Calculated properties

Calculations on substitutional Cu on the Ga site at a perfect screw dislocation in cubic GaAs in F$\bar{4}$3m (Burgers vector 1/2⟨110⟩, line along ⟨110⟩, core structure: glide set, reconstructed with a double period, one defect per 16.0 Å of line) with HSE06 on r²SCAN geometries (remark: the same calculation in r2SCAN missed its lab check in Si) yield a segregation energy from the bulk (charge state -2) to the dislocation core (charge state 0), Fermi level at mid-gap, sign chosen so that positive means attraction of 0.77 eV, a segregation energy to the dislocation for charge state 0, sign chosen so that positive means attraction of 1.53 eV, a segregation energy to the dislocation for charge state -1, sign chosen so that positive means attraction of 0.79 eV and a segregation energy to the dislocation for charge state -2, sign chosen so that positive means attraction of 0.46 eV.